Computed values

According to GAM, AgAl2Cu (space group #47) has a near-Fermi-level density of states (DOS, window half-width ≈ 0.2 eV) of 0.321 states/eV per atom and an avg. Fermi velocity vF of 9.238 10⁵ m/s.
At the HISS level, Mg3Hf2TiIr3Ga3 (space group Imm2) shows a calculated lowest direct bandgap of 1.835 eV.
According to HSE, AlGaIn2Se4 (space group #1) (+1.6% biaxial strain parallel to (001)) has a calculated electronic band gap of 0.94 eV.
According to r²SCAN, Ba4AsBiO (space group I4mm) has a cell volume per atom of 35.8 A^3/atom.
According to r²SCAN, Re2V (space group #139) has a cell volume per atom of 14.1 A^3/atom.
At the HSE level, hexagonal-diamond Ge (space group #194) (sheared by +3% between the [0001] and [11-20] axes) shows a calculated electronic band gap of 0.27 eV.
According to HSE06+D3(BJ), HfSSe (space group #186) has a cell volume per atom of 22.7 A^3/atom.
At the r²SCAN+D3(BJ)-ATM level, Ge3Ga3Sb3SeS2 (space group P31m) shows a largest normal-mode wavenumber at the simulation cell's Brillouin-zone center of 301.3 1/cm and a mixing energy relative to GeGaSbSe and GeGaSbS in the P3m1 structure of -1.473 meV per atom.
At the PET-OMat-S (machine-learned potential) level, NiSi4Ti (space group #166) (ε_[11-20] = -1.5%, uniaxial) (remark: without LO-TO splitting) shows a top zone-centre optical mode of 397 1/cm.
According to HSE03, RhCuAl2 (space group P4/mmm) has a lowest Γ-point phonon frequency excluding acoustic modes (imaginary reported as negative) of 103.8 1/cm.
According to GGA-PBEsol, Cd5HgS8Zn2 (space group #156) has a θD from elastic constants of 226.9 K.
At the GGA-PBEsol level, In8P5Sb3 (space group #6) shows a θD from elastic constants of 239.4 K.